DFT results

Compound, Symmetry, System, Theory, Remark, Result
non-crystalline In–Ga–Zn oxide with [In]:[Ga]:[Zn] = 2:3:1, -, "Ga atom (neighbours O at 1.81, 1.84 and 1.91 Å; nearest metal Ga at 3.04 Å; 1.77 Å from the defect) with the most spin in its sphere at an O vacancy (charge +1; the missing O was bonded to 1 In and 2 Ga; nearest metals Ga at 1.8 Å, Ga at 2.0 Å, In at 2.3 Å, Ga at 3.4 Å and Zn at 3.6 Å)", r2SCAN, not checked against measurements; a learned potential made the glass; this method's Ga and In couplings were 30 to 70% too small in two measured radicals; the isotropic part lacks core polarization; this form is never the stable one in HSE06, isotropic ⁶⁹Ga hyperfine coupling 1926 MHz; principal ⁶⁹Ga hyperfine value (smallest in size) 1861 MHz; principal ⁶⁹Ga hyperfine value (middle in size) 1864 MHz; principal ⁶⁹Ga hyperfine value (largest in size) 2052 MHz
Mo self-diffusion along the Σ5 (210)[001] symmetric tilt grain boundary in bcc Mo, -, -, RPBE, the same calculation in r2SCAN missed its lab check, formation energy of the Mo vacancy 0.51 eV
clean Si-Co-Si trilayer-terminated CoSi₂(111), -, "surface Co atom (bonded to 7 Si, and to Si of the adsorbate; 0.5 Å below the adsorbate-free surface's top heavy atom) beside reacted SiH2(NEt2)2 (split into C8H21N2Si (on Co and Si) and H (on Co)), adsorbed at an areal density of 0.91/nm²", r2SCAN ΔSCF on r2SCAN+rVV10 geometries, "its lab check passed, but had no case like this; other products may be lower", core-level Co 2p3/2 binding-energy shift (relative to the substrate's own line) 0.33 eV; initial-state part of the Co 2p3/2 shift (relative to the substrate's own line) 0.34 eV; final-state (screening) part of the Co 2p3/2 shift (relative to the substrate's own line) -0.01 eV
reaction Pt(acac)2(g) + SiH3CH3(g) → PtSi(s) + 2 CH3C(O)CHCCH2(g) + HCHO(g) + 2 H2(g) + H2O(g), -, acac: acetylacetonate, r2SCAN+rVV10//rev-vdW-DF2, "this method missed its lab check, putting depositions too far uphill", electronic reaction energy 3.29 eV; reaction free energy with each gas at 1 bar (200 °C) -0.20 eV; reaction free energy with each gas at 1 bar (300 °C) -0.83 eV; reaction free energy with each gas at 1 bar (400 °C) -1.46 eV
H-passivated 4H-SiC(0001) with one H atom per top-layer Si, -, "reaction Si-H* + MoO2Cl2 → Si-Cl* + MoHO2Cl, 0.98 nm² supercell, gas pressure 10 Pa", transition-state theory on optB88-vdW//r2SCAN+rVV10, r2SCAN+rVV10 missed its lab check on sticking probabilities; on the hexagonally stacked one of this polytype's two terraces; with estimated vibrations, log10 of the rate constant of the reaction from the adsorbed state in s⁻¹ (250 °C) -3.8
non-crystalline In–Ga–Zn oxide with [In]:[Ga]:[Zn] = 3:1:2, -, "O atom (bonded to 4 In; 2.98 Å from the defect) at interstitial H (charge -1; as a hydroxyl; nearest metals In at 2.3 Å, In at 2.4 Å, In at 2.4 Å, In at 2.8 Å and In at 2.9 Å)", r2SCAN, "not checked against measurements; a learned potential made the glass; it may ionize in a larger cell; metals trap two of the electrons, and in HSE06 such forms are almost never as stable as charge +1; without the cell's charged background, about 0.2 eV higher per unit of positive charge; with the core hole its sign may differ", initial-state O 1s binding-energy shift (relative to its element's mean in the defect-free film) -0.11 eV; initial-state O 1s binding-energy shift (relative to the same atom without the defect) 0.15 eV
wurtzite AlN with Sb on 8.33% of the cation sites, -, "stress-free, one quasi-random Al44Sb4N48 cell", PBEsol, -, longitudinal sound speed along c at open circuit 9.46 km/s
alpha-Al2O3, R-3c, "interstitial Co, net spin 0 μB at charge -1 and 1 μB at charge -2", HSE06, a lower electronic state was found; one vibration describes it poorly; such values missed their lab check, "Huang Rhys factor (charge -1, from the geometry of charge -2) 83; effective phonon energy (charge -1, along the -1/-2 configuration coordinate) 36 meV; effective phonon energy (charge -2, along the -1/-2 configuration coordinate) 40 meV"
(20-23)[1-210] symmetric tilt grain boundary in AlB2-type TiB2, -, -, LAK + Landauer transport, the same calculation in r2SCAN missed its lab check on pure metals' clean boundaries, specific resistance 4.81 fΩ m²; mean electron reflection probability 61.5 %; Landauer conductance per area 0.1277 ×10¹⁵ S/m²
fcc Ca, Fm-3m, -, RPBE + Boltzmann transport, -, "electron mean free path at 295 K, as ρλ over the phonon-limited resistivity 19.0 nm; current-weighted electron mean free path at 295 K 20.6 nm"
unsupported (110) nanosheet comprising 6 cationic layers of t-ZrO₂ (P42/nmc), -, "hkl for a 3.6 × 3.6 × 5.2 Å cell, ε_biax = +1.5%, bare, symmetry enforced", one-shot HSE06 on r2SCAN+rVV10 orbitals and geometries, not checked against measurements, energy of the equally strained crystal that it was cut from relative to the bulk monoclinic (P21/c) phase without strain 119.0 meV per cation
Si(nPr)Cl3 adsorbed on bare Cu2O(111), -, "adsorbed as the whole molecule, 0.81 per square nanometre", r2SCAN+rVV10, "at best metastable, as a reacted form is lower in r2SCAN+rVV10", shortest bond from adsorbate Cl to surface Cu 2.25 Å; largest change in Si-Cl bond length on adsorption 0.071 Å